Calculated properties

Crystal; Space group; System; Theory; Remark; Result
WTeO6; R-3, #148; -; hybrid DFT (HSE06); -; theoretical energy band gap 3.48 eV
Ga2Ag3O6; C2/m, #12; -; DFT (r2SCAN); -; mean atomic volume 12.4 Å³/atom
Sm4(HO2)(SeO3)4(OH)3·4H2O; P1, #1; -; hybrid DFT (HSE06); 4f levels left out; "theoretical smallest direct gap 5.63 eV; theoretical fundamental gap including spin–orbit effects 5.55 eV"
NiPrGe3; Cmmm, #65; (100) surface, no spin; DFT (r2SCAN); -; electron work function 4.05 eV
Zn7Mg16Ca6; Fm-3m, #225; -; DFT (r2SCAN); -; mean atomic volume 22.7 Å³/atom
Ga2MgN2; P6_3/mmc, #194; H interstitial (H_i); DFT (r2SCAN); -; "excess volume of the cell with one added H atom over the pristine cell 1.3 Å^3; change in total magnetic moment of the cell on adding one H atom 0.98 μB"
InKTe2; R-3m, #166; -; hybrid DFT (HSE06); -; theoretical energy band gap 0.95 eV
Cr4Gd4SiO20; I4_1/amd, #141; -; DFT (r2SCAN); -; "shear modulus μ 36 GPa; E 97 GPa"
Ti3MgO6; R3, #146; -; DFT (r2SCAN); -; "shear modulus μ 79 GPa; E 209 GPa"
Ti4C3Bi; C2/m, #12; -; DFT (r2SCAN); -; magnetization M 0.00 μB/atom
Mo2ZnO4; C2/c, #15; -; r2SCAN+U; -; crystallographic density D_x 6.06 g/cc
Ti5NaO4; R3m, #160; -; r2SCAN+rVV10; -; mean atomic volume 11.4 Å³/atom
BaCu2SiTe4; P3121; -; a search for surface states (r2SCAN); may differ on a face or cut of like energy; "theoretical part of the energy gap E_g taken up by surface states 0.24 eV; theoretical extent of occupied surface states into the band gap 0.00 eV; theoretical energy depth to which empty surface states extend into the bandgap 0.24 eV"
TaCu7AcBa16Te7O48; P4/m, #83; -; r2SCAN+U; -; theoretical energy band gap 0.69 eV
Ac2SiSe; I4_1/amd, #141; -; DFT (r2SCAN); -; "crystallographic density D_x 6.96 g/cc; ΔE vs. competing phases -10 meV atom⁻¹; cohesive energy 5.06 eV atom⁻¹; N(E_F) 0.14 per eV per atom"
FeReO5; C2/c; (130) surface; r2SCAN+U+rVV10; -; surface energy γ 0.32 J m-2
Ac5Ge3; P6_3/mcm, #193; -; r2SCAN+rVV10; -; mean atomic volume 34.2 Å³/atom
SnZrLi2S4; P2/c, #13; -; r2SCAN+D3; -; magnetization M 0.00 μB/atom
PdBa2F6; Cmce, #64; -; hybrid DFT (HSE06); -; theoretical energy band gap 3.91 eV
Hg2Al2C; R-3m; -; DFT (r2SCAN); -; "crystallographic density D_x 9.88 g/cc; ΔE vs. competing phases 132 meV atom⁻¹; cohesive energy 3.12 eV atom⁻¹; N(E_F) 0.34 per eV per atom"
Ir16ZnSr7O48; P31m, #157; (10-11) surface; DFT (r2SCAN); -; surface energy γ 0.84 J m-2
InBaI3; Pnma, #62; -; hybrid DFT (HSE06); -; theoretical smallest direct gap 3.69 eV
NbAsO4; P21/c; -; DFT (r2SCAN); -; magnetization M 0.00 μB/atom
ScHf8N11; Cm; -; DFT (r2SCAN); -; incompressibility 230 GPa
NaMoO3; Pnma; (011) surface; DFT (r2SCAN); -; surface energy γ 1.24 J m-2
Ga2CuMg; P4/mmm, #123; (111) surface; DFT (r2SCAN); perhaps lowered by a distortion; surface energy γ 0.63 J m-2
Ni4YbSi; Cmmm, #65; (110) surface; RPBE; -; adsorption energy of intact N2 (RPBE) -0.90 eV
Au2Ba3; R-3, #148; -; DFT (r2SCAN); -; "crystallographic density D_x 7.02 g/cc; cohesive energy 3.25 eV atom⁻¹"
Mg3NiO4; Pm-3m; -; r2SCAN+U; -; mean atomic volume 9.3 Å³/atom
CrVO4-type indium phosphate; -; -; hybrid DFT (HSE06); -; "n-type Fermi surface complexity factor N_v*K* from HSE06 1; HSE06 conduction-band effective mass in the light-mass direction 0.39 mₑ; maximum eigenvalue of the electron effective mass tensor at the HSE06 level 0.41 mₑ; assured Fermi surface complexity factor for electrons from HSE06 1; assured m*_DOS,e (HSE06) 0.39 mₑ; smallest HSE06 direct gap between the first and second conduction bands near the band edge (up to 5 eV) 3.57 eV"
TaCeBaKO6; F-43m, #216; -; r2SCANh; -; mean atomic volume 15.1 Å³/atom
WK2O3; Immm, #71; -; r2SCAN+rVV10; -; magnetization M 0.00 μB/atom